| Formula | Space group | System | Functional | Remark | Defect formation energy [eV] |
|---|---|---|---|---|---|
| Ga$_5$PdSc$_3$ | P31m, no. 157 | neutral Sc monovacancy, 27-atom cell, chemical potentials of the pure elements | r2SCAN | - | 3.3 |
| PtHfSe$_2$Te$_2$ | P$\bar{3}$m1, no. 164 | neutral Se-on-Te antisite, 24-atom cell, chemical potentials of the pure elements | r2SCAN+rVV10 | - | -0.9 |
| NbCu$_6$O$_8$ | Fm$\bar{3}$m, no. 225 | neutral O monovacancy, 30-atom cell, chemical potentials of the pure elements | r2SCAN | - | 1.3 |
| ordered In$_{0.625}$Ga$_{0.375}$Te$_{0.5}$Se$_{0.5}$ | Cm, no. 8 | neutral In monovacancy (site 5 of 5), 48-atom cell, chemical potentials of the pure elements | HSE06+D3(BJ) | doubtful: it includes the strain energy of another functional's geometry | 3.8 |
| ordered Ga$_{0.75}$Al$_{0.25}$As$_{0.5}$Sb$_{0.5}$ | Pm, no. 6 | neutral Sb self-interstitial, 32-atom cell, chemical potentials of the pure elements | SCAN+rVV10 | doubtful: it includes the strain energy of another functional's geometry | 2.8 |
| Co$_2$NbTe$_3$ | P2$_1$/m, no. 11 | neutral Co monovacancy (9-fold site), 24-atom cell, chemical potentials of the pure elements | LDA | doubtful: it includes the strain energy of another functional's geometry | 0.6 |
| ordered Ge$_{1.5}$Si$_{1.5}$N$_4$ | P3, no. 143 | neutral Li interstitial defect, 28-atom cell, chemical potentials of the pure elements | r2SCAN | - | 1.1 |
| TiAgCu4 | F-43m | neutral Ti vacancy, 24-atom cell, from the pure elements | optB86b-vdW | doubtful: it includes the strain energy of another functional's geometry | 2.0 |